Computed values

monoclinic Pd<sub>4</sub>BBi (space group C2/c, #15) was studied in r2SCAN, where its calculated band gap with spin-orbit coupling equals 0.00 eV. orthorhombic In<sub>2</sub>Cs<sub>3</sub>Sb<sub>3</sub> (space group Cmcm, #63) was studied in r²SCAN+rVV10, where its mean Bader basin volume (Cs) equals 39.8 Å³, its mean Bader basin volume (In) equals 27.9 Å³ and its mean Bader basin volume (Sb) equals 45.9 Å³. Y2Ni2Pt5Al (space group P4/mbm) was studied in r2SCAN, where its magnetisation equals 0.040 T and its spin polarisation at Fermi level equals -14 %. Within r²SCAN+rVV10, orthorhombic ZrAg<sub>2</sub>Fr<sub>2</sub>Te<sub>4</sub> (space group C222, #21) is found to have a formation energy of -0.91 eV/atom.